DFT results

| Formula | Symmetry | System | Method | Remark | Cell volume per atom [Å³/atom] |
|---|---|---|---|---|---|
| cubic Al$_2$PAs | No. 216 | - | PET-OMAD-S (machine-learned potential) | - | 21.6 |
| monoclinic Li$_2$Ba$_2$Cd$_3$Sn$_3$ | No. 8 | -0.75% isotropic strain within the (100) plane | DFT (PBEsol) | doubtful: the k-mesh, or the interpolation on it, may be too coarse | 26.7 |